First-principles data

| crystal | space group | functional | result |
|---|---|---|---|
| ordered Ga0.6Al0.4As0.2Sb0.8 | Imm2 | PBEsol+D3 | K0 58 GPa |
| PbZnO2 | P4mm | r2SCAN+rVV10 | mean atomic volume 16 Å³/atom |